MgAg₃(100) surface [I4/mmm, tetragonal] (4.1 Å film) was studied in GGA-PBEsol, where its work function equals 4.2 eV.

Within PBE+D3(BJ), an isolated sheet of MgZnCl₄ [C2/m, monoclinic] (1 layer) is found to have an ionization potential of 7.9 eV.

Within PET-OMAD-S+D3(BJ) (machine-learned potential), CsRbH₂(112̄0) surface [R3̄m, rhombohedral] (4.4 Å film) is found to have a surface energy of 0.3 J/m2.

HfZr₂N₃ [P3̄m1, trigonal] was studied in PET-OMat-S (machine-learned potential), where its shear modulus (Hill average) equals 131.8 GPa, its Young's modulus (Hill average) equals 334.2 GPa, its elastic constant C11 equals 407.4 GPa, its elastic constant C12 equals 143.9 GPa, its elastic constant C13 equals 172.0 GPa and its elastic constant C33 equals 372.3 GPa.

thortveitite-type zinc pyrovanadate(110) surface (15.1 Å film) was studied in LDA+U (remark: doubtful: it includes the strain energy of another functional's geometry), where its surface energy equals 0.8 J/m2.

A neutral bismuth-on-antimony antisite defect (BiSb) (site 3 of 3) in BiSb₇ [R3m, rhombohedral] (32-atom cell, Sb-rich) was studied in LAK (remark: doubtful: it includes the strain energy of another functional's geometry), where its formation energy equals -0.2 eV.

The (100) surface of monoclinic InGaO3 [C2/m] (12.7 Å film) was studied in HSE, where its calculated smallest direct gap equals 3.468 eV. Measurements on bulk InGaO3 (β-Ga2O3 type, C2/m) find a band gap of 3.3 eV (approximate).

An isolated sheet of Pt₃Se₂S₄ was studied in HSE06@PBE, where its calculated band gap equals 2.3 eV.

Within GGA-PBE, CoNiTe₄(101̄0) surface [P3̄m1, trigonal] (6.6 Å film) is found to have a density of states within about 0.2 eV of the Fermi level of 0.809 states/eV per atom.

Heusler NbNi₂Al(110) surface (6.3 Å film) was studied in LDA, where its density of states within about 0.2 eV of the Fermi level equals 0.961 states/eV per atom.

Within r²SCAN, WSi3C4 [P-43m] is found to have a density of states within about 0.4 eV of the Fermi level of 0.493 states/eV per atom.

Within AM05, the (11-20) surface of Al2AsBi [P3m1] (12.8 Å film) (remark: doubtful: it includes the strain energy of another functional's geometry) is found to have a surface energy of 0.4 J/m2.

Within r²SCAN, a neutral vacancy on the calcium sublattice (VCa) in SrCa [P4/mmm, tetragonal] (32-atom cell) is found to have a density of states within about 0.4 eV of the Fermi level of 1.188 states/eV per atom.

Within MACE-MPA-0 (machine-learned potential), a neutral vacancy on the indium sublattice (VIn) in Al₃In [I4/mmm, tetragonal] (36-atom cell, In-rich) is found to have a formation energy of 0.3 eV.

An isolated sheet of MoTe₄Br [P1̄, triclinic] (1 layer) was studied in PBE+D3(BJ), where its cleavage energy equals 0.4 J/m2.

Within rSCAN, As substituting for Si in C40 NbSi2 [P6222] (16.7% As) is found to have a density of states within about 0.4 eV of the Fermi level of 0.283 states/eV per atom.

Antimony substituting for magnesium (SbMg) (site 3 of 3) in MgZnO₂ [Pm, monoclinic] (1 in 6) was studied in r²SCAN, where its lattice constant a equals 4.575 Å, its lattice constant b equals 3.243 Å, its lattice constant c equals 9.961 Å, its mean distance from the doped site to its 4 nearest neighbours equals 2.256 Å and its change in volume per atom equals 4.152 %.

Within GGA-PBEsol, a neutral vacancy on the arsenic sublattice (VAs) in cadmium metaarsenate [P3̄1m, trigonal] (27-atom cell, from the pure elements) is found to have a formation energy of 12.1 eV.

InGaSe₂ [P6₃mc, hexagonal] was studied in PBE+D3(BJ), where its calculated band gap equals 0.4 eV.

The (0001) surface of trigonal Te [P3221] (4.0 Å film) was studied in GGA-PBE, where its work function equals 4.1 eV. When Te (A8, P3121) is measured, the work function is 4.76 eV (photoelectric).

Within r²SCAN, a neutral Ga-on-As antisite in zinc-blende GaAs [F-43m] (32-atom cell) (remark: doubtful: the moment doesn't fit the electron count, so bands are partly filled on this k-mesh) is found to have a net spin moment of the cell of 0.889 μB and a largest spin moment on one atom of 0.106 μB.

Within GGA-PBEsol, MgPtTiO4 [Imma] is found to have a volume of 12 Å³/atom.

Within GGA-PBE, AgCoGaO₃ [Pmn2₁, orthorhombic] is found to have a magnetic moment of 0.5 μB/atom.

An isolated sheet of Ta₂Se₅ [Pmmn, orthorhombic] (2 layers) was studied in PBE+D3(BJ), where its cleavage energy equals 0.3 J/m2.